DFT results

Crystal, Space group, Case, Theory, Result
Cd₄Te₃O₁₁(TeO₃), P1̄, (001) facet, r²SCAN, ionisation energy 6.05 eV
B2 VRu, -, -, r²SCAN, net magnetization 0.40 Bohr magnetons per atom